Simulation summary

formula & symmetry & functional & result \\
\hline
Na3Y2BiSe6 & C2/m & r2SCAN+rVV10 & effective hole mass along a direction 7° from the a axis 0.86 m₀; hole effective mass along b 1.1 m₀; effective hole mass along a direction tilted 7° from the normal to the a–b plane 5.4 m₀ \\
C12H11N3O3 & P-1 & r2SCAN+rVV10 & hole mass 11° off [011] 1.1 m₀; hole mass 15° off [01−1] 6.8 m₀; valence-band hole effective mass at an angle of 7° to the reciprocal axis a* 21 m₀ \\
K2Ce2HfS6 & C2/m & r2SCAN+rVV10 & hole effective mass along b 25 m₀; mh* along a 32 m₀ \\
RbHgSbCl6 & P312 & r2SCAN+rVV10 & mh (∥ ab) 18 m₀; m*h,∥c 6.5 m₀ \\
C5H9NO2 & P2_12_12_1 & r2SCAN+rVV10 & hole effective mass along b 5.0 m₀; mh* along a 6.8 m₀; m*h,∥c 7.3 m₀ \\
Ti2O(PO4)2 & C2/m & r²SCAN & hole effective mass along b 1.4 m₀; valence-band hole effective mass at an angle of 12° to the reciprocal axis a* 7.0 m₀; hole band mass in a direction inclined at 12° to [001] 11 m₀ \\
Tl2GeBrCl3 & I4mm & r2SCAN+rVV10 & mh (∥ ab) 0.12 m₀; m*h,∥c 3.9 m₀ \\
Tl2TcBr2F4 & C2/m & r2SCAN+rVV10 & hole effective mass along b 1.6 m₀; hole mass 19° off [10−1] 9.7 m₀; hole mass 25° off [101] 25 m₀ \\
Nd2(C2O4)(HPO3)2·4H2O & P-1 & r²SCAN & hole band mass in a direction inclined at 4° to [001] 6.8 m₀ \\
LaMgAl11O19 & P6_3mc & r²SCAN & mh (∥ ab) 6.4 m₀; m*h,∥c 0.86 m₀ \\
Cs2AuPS4 & Pbcm & r2SCAN+rVV10 & m*h,∥c 0.85 m₀; mh* along a 3.1 m₀; hole effective mass along b 15 m₀ \\
KLiSO4 & P63 & r²SCAN & mh (∥ ab) 13 m₀; m*h,∥c 2.7 m₀ \\
PrZr3F15 & R3m & r²SCAN & mh (∥ ab) 20 m₀; m*h,∥c 31 m₀ \\
Ba2LaAlS5 & Cmc2_1 & r2SCAN+rVV10 & hole effective mass along b 0.51 m₀; mh* along a 4.0 m₀; m*h,∥c 8.9 m₀ \\
NaTiP2O7 & P21/c & r2SCAN+U & hole band mass in a direction inclined at 7° to [001] 10 m₀; hole effective mass along b 16 m₀; valence-band hole effective mass at an angle of 7° to the reciprocal axis a* 29 m₀ \\
RaPtPoO6 & P312 & r²SCAN & mh (∥ ab) 2.8 m₀; m*h,∥c 4.4 m₀ \\
NaSnBr3 & Cmc21 & r2SCAN+rVV10 & mh* along a 1.0 m₀; m*h,∥c 1.4 m₀; hole effective mass along b 9.8 m₀ \\
Ba3O2S & P-3m1 & r²SCAN & mh (∥ ab) 1.5 m₀; m*h,∥c 4.8 m₀ \\
Hg2SiTe4 & I-42m & r2SCAN+rVV10 & mh (∥ ab) 0.52 m₀; m*h,∥c 0.58 m₀ \\
Na2Tl3AgCl6 & C2/m & r2SCAN+rVV10 & hole mass 13° off [10−1] 0.87 m₀; hole mass 17° off [101] 1.3 m₀; hole effective mass along b 4.8 m₀ \\
spinel Cu2GeO4 & I41/amd & r²SCAN & mh (∥ ab) 4.3 m₀; m*h,∥c 32 m₀ \\
RbKBe2Cl6 & C2/c & r2SCAN+rVV10 & hole effective mass along b 2.4 m₀; hole mass 8° off [101] 4.4 m₀; hole mass 17° off [10−1] 32 m₀ \\
FrBa2Nb3O10 & P4/mmm & r²SCAN & mh (∥ ab) 1.3 m₀ \\
C4H18N2O9P2 & P-1 & r2SCAN+rVV10 & effective hole mass along a direction 9° from the a axis 6.1 m₀; hole band mass in a direction inclined at 6° to [001] 14 m₀ \\